First-principles data

[r2SCAN meta-GGA] B6 Gd2 Re3 in C2/c, (111̄) surface plane, top layer B, then Gd: work function = 3.8 eV
[HSE06 hybrid DFT] B1 Ge1 Li1 O4 in I4̄, silicon at the boron position (SiB): transition level above valence band (+1/-1) = 5.18 eV, transition level below conduction band (+1/-1) = 1.60 eV
[r2SCAN+rVV10 with HSE06 band edges] ordered Mg₀.₅Zn₀.₅Se in P4̄m2, selenium on the zinc site (SeZn): unpaired electrons (charge +2) = 0.00, unpaired electrons (charge +1) = 1, unpaired electrons (charge 0) = 0.00, unpaired electrons (charge -1) = 1, unpaired electrons (charge -2) = 0.00
[r2SCAN+rVV10 with HSE06 band edges] AgCuCdSiTe4 in I-4, interstitial H, in the growth that favours it most: formation energy with Fermi level in mid gap = 1.57 eV